DFT results

GFN1-xTB (tight binding) predicts that simple cubic germanium has a density of states within about 0.4 eV of the Fermi energy of 0.487 states/eV per atom.
DFT (PBE) gives a neutral Au vacancy in Au (space group Fm-3m) (27-atom cell) (remark: doubtful: the k-mesh, or the interpolation on it, may be too coarse) a density of states within about 0.4 eV of the Fermi energy of 0.358 states/eV per atom.
r2SCAN meta-GGA predicts that a neutral Si-site vacancy ($\mathrm{V_{Si}}$) (site 2 of 2) in SnSi$_{2}$Ge$_{3}$ (space group #156) (24-atom cell) has a density of states within about 0.4 eV of the Fermi energy of 0.216 states/eV per atom.
DFT-LDA predicts that face-centered cubic scandium has a density of states within about 0.4 eV of the Fermi energy of 1.678 states/eV per atom, a Hill shear modulus of 27.76 GPa, a VRH Young's modulus of 71.98 GPa, a C11 of 79.90 GPa, a C12 of 48.52 GPa and a C44 of 40.66 GPa. Experiment gives Sc (hexagonal, P63/mmc) a Young's modulus of 74.4 GPa. Experiment gives Sc (α, hcp, P63/mmc) a shear modulus of 29.4 GPa (300 K).